First-principles data

- NbFeNi (Imma): r2SCAN plasma frequency 2.57 eV, rms Fermi velocity 1.59 ×10⁵ m/s, resistivity times mean free path 13.1 ×10⁻¹⁶ Ω m², lowest plasma frequency 2.48 eV, highest plasma frequency 2.61 eV, resistivity times mean free path along best axis 12.5 ×10⁻¹⁶ Ω m²